We ran DFT-LDA on 2H-NbS2 (space group P63/mmc) (+2% uniaxial strain along [11-20]) and found that its volume is 17.8 Å³/atom.
We ran MACE-MPA-0 (machine-learned potential) on HfRhCuSi2 (space group I-4m2) and found that its volume is 14.7 Å³/atom.
When Ca1 Ru1 S6 Sr2 (space group I4/m, tetragonal) is calculated with r2SCAN meta-GGA (remark: without LO-TO splitting), the highest zone-center phonon frequency is 417 cm-1.
When ordered Si$_{0.75}$Ge$_{0.25}$ (space group C2/m, monoclinic) is calculated with HISS, the volume is 20.5 Å³/atom.
We ran PBEsol+DMFT on Au1 Pd2 Pt1 (space group P4/mmm, tetragonal) and found that its computed band gap is 0.00 eV.
When LiICl2 (space group P63/mmc) is calculated with GAM, the hole mass (harmonic mean over directions) is 1.066 m_e.
We ran r2SCAN meta-GGA on Hf1 Mg2 O6 Ti1 (space group R3, rhombohedral) (uniaxial [0001] strain of -0.75%) and found that its lattice constant a is 5.174 Å, its lattice constant c is 13.86 Å, its density is 5.753 g/cm³, its mean distance to the nearest neighbour is 1.964 Å, its shortest distance from Hf to its first shell of neighbours is 1.998 Å and its longest distance from Hf to its first shell of neighbours is 2.188 Å.
We ran GW (G0W0@PBE) on Hf1 S5 Se1 Sn2 (space group Cm, monoclinic) (uniaxial [001] strain of -3%) and found that its computed band gap is 1.37 eV.
When Ge7 Si1 Sn4 (space group P3m1, trigonal) is calculated with DFT (PBEsol), the elastic Debye temperature is 257.5 K.
When Ga2 Mg1 Se1 Te3 (space group P1, triclinic) is calculated with r2SCAN meta-GGA, the volume is 30.9 Å³/atom.
When Pt1 Rh1 (space group P4/mmm, tetragonal) is calculated with r2SCAN meta-GGA (remark: doubtful), the mean Fermi velocity is 3.996 10⁵ m/s.
When As1 Lu1 Te1 (space group P4/nmm, tetragonal) is calculated with HSE06 hybrid DFT, the density of states within about 0.2 eV of the Fermi level is 0.268 states/eV per atom.
We ran r2SCAN+D3(BJ) on AgAs2F12 (space group P-1) and found that its density is 4.131 g/cm³, its mean distance to the nearest neighbour is 1.766 Å, its lattice constant b is 5.217 Å, its lattice constant c is 8.353 Å and its mean distance from As to its 6 nearest neighbours is 1.751 Å.
We ran HSE06 hybrid DFT on Cl4 Cs2 In1 Tl1 (space group P2/m, monoclinic) and found that its formation energy is -1.51 eV/atom.
When Zr3SiSe (space group Cmcm) (+0.8% biaxial strain in the (001) plane) is calculated with rSCAN, the density of states within about 0.2 eV of the Fermi level is 0.507 states/eV per atom.
We ran DFT (PBEsol) on Au1 Ga1 Y1 Zn2 (space group I$\bar{4}$m2, tetragonal) and found that its density of states within about 0.2 eV of the Fermi level is 0.491 states/eV per atom.
When Zn5Se3STe (space group Cm) (+1% biaxial strain in the (001) plane) is calculated with CHGNet 0.3.0 (machine-learned potential), the volume is 24.2 Å³/atom.
We ran PET-MAD-S 1.6 (machine-learned potential) on SrAg2GaSn (space group Imm2) and found that its shear modulus (Hill average) is 25.28 GPa, its Young's modulus (Hill average) is 65.86 GPa, its Poisson's ratio (Hill average) is 0.303, its longitudinal speed of sound in a polycrystal is 3.580 km/s, its transverse speed of sound in a polycrystal is 1.904 km/s and its elastic Debye temperature is 221.4 K.
When Al2 As3 In2 P1 (space group R3m, rhombohedral) is calculated with DFT (PBEsol) (remark: doubtful), the lattice thermal conductivity along the c axis at 300 K is 7.790 W/(m K).
We ran r2SCAN meta-GGA on WS (tungsten monosulfide) (space group I4$_{1}$md, tetragonal) and found that its resistivity times mean free path, ρλ (in the basal plane) is 6.982 10⁻¹⁶ Ω m² and its resistivity times mean free path, ρλ (along c) is 15.58 10⁻¹⁶ Ω m².
We ran DFT (PBEsol) on Co1 Cr1 Fe1 Ge1 (space group F$\bar{4}$3m, cubic) (remark: doubtful) and found that its density of states within about 0.2 eV of the Fermi level is 1.146 states/eV per atom, its mean Fermi velocity is 1.458 10⁵ m/s, its spin polarisation near the Fermi level is 5.09 %, its shear modulus (Hill average) is 86.91 GPa, its Young's modulus (Hill average) is 228.7 GPa and its elastic constant C11 is 277.7 GPa.
We ran DFT (PBEsol) on Sr2PtH4 (space group I4/mmm) (remark: without LO-TO splitting) and found that its highest zone-center phonon frequency is 1993 cm-1.
We ran r2SCAN meta-GGA on CdCN$_{2}$ (cadmium cyanamide) (space group R$\bar{3}$m, rhombohedral) and found that its static dielectric constant is 11.1.
We ran r2SCAN meta-GGA on Ba1 Mg1 Se4 Zr1 (space group P4/nbm, tetragonal) (+0.8% (001) biaxial strain) and found that its lowest optical phonon at the zone centre (negative if imaginary) is 35.62 cm⁻¹, its mean electronic relative permittivity is 4.606, its long-wavelength refractive index (mean over directions) is 2.146 and its birefringence (extraordinary less ordinary index) is -0.038.
As measured, Mg0.5Zn0.5O (alloy) has a band gap of 4.5 eV (film). When ordered Mg$_{0.5}$Zn$_{0.5}$O (space group P$\bar{6}$m2, hexagonal) (at p = 4.5 GPa) is calculated with HSE06@PBE, the computed band gap is 3.11 eV.
We ran PET-OMAD-S (machine-learned potential) on Ag1 Si1 Y2 (space group Fm$\bar{3}$m, cubic) and found that its bulk modulus is 78 GPa.
When As1 In5 N2 P1 Sb1 (space group Cm, monoclinic) is calculated with N12, the formation energy is 0.18 eV/atom.
When Al1 B4 N5 (space group I$\bar{4}$m2, tetragonal) (uniaxial [110] strain of +2%) is calculated with G0W0+BSE, the binding energy of the lowest direct exciton is 0.373 eV and the refractive index at 589 nm with excitons is 2.143.
When Hf1 In1 Li1 Pd1 (space group F$\bar{4}$3m, cubic) is calculated with SevenNet-l3i5 (machine-learned potential), the volume is 17.3 Å³/atom.
When Mo1 Nb1 S1 Se3 (space group P3m1, trigonal) is calculated with rVV10, the volume is 21.4 Å³/atom.
We ran DFT (PBEsol) on ZnY2ScN (space group P4/mmm) and found that its density of states within about 0.2 eV of the Fermi level is 0.763 states/eV per atom, its shear modulus (Hill average) is 64.01 GPa, its Young's modulus (Hill average) is 156.7 GPa, its elastic constant C11 is 189.9 GPa, its elastic constant C12 is 23.08 GPa and its elastic constant C13 is 60.31 GPa.
We ran DFT (PBEsol) on Bi4 Mg1 O8 (space group P$\bar{1}$, triclinic) and found that its mean electron effective mass is 0.60 m_e.